DFT results

bare, unpassivated (110) GaAs, surface As atom (bonded to H and 3 Ga; 0.4 Å below the adsorbate-free surface's top heavy atom) beside reacted HBr (split into Br (on Ga) and H (on As)), coverage 0.74 per nm² by HSE06 ΔSCF on r²SCAN+rVV10 geometries (remark: its lab check passed, but had no case like this; its calibration, in a metal, may not carry over; other products may be lower) => core-level As 3d5/2 binding energy (from the vacuum level of the adsorbate-free surface, calibrated to one measured line) 46.55 eV
Mo(110) with half a monolayer of O adsorbed at three-fold hollows in a (2×1) pattern, As atom (bonded to 3 H, and to Mo of the surface) of intact adsorbed AsH3, coverage 0.89 per nm² by RPBE ΔSCF on r²SCAN+rVV10 geometries (remark: its lab check passed, but had no case like this; its calibration, in a metal, may not carry over; at best metastable, as a reacted form is lower) => core-level As 3d5/2 binding energy (from the Fermi level, calibrated to one measured line) 42.61 eV
Ru(0001), with a quarter layer of O in hcp hollows (2×2), As atom (bonded to 3 H, and to Ru of the surface) of intact adsorbed AsH3, coverage 0.99 per nm² by PBEsol ΔSCF on r²SCAN+rVV10 geometries (remark: its lab check passed, but had no case like this; its calibration, in a metal, may not carry over; at best metastable, as a reacted form is lower) => core-level As 3d5/2 binding energy (from the Fermi level, calibrated to one measured line) 42.28 eV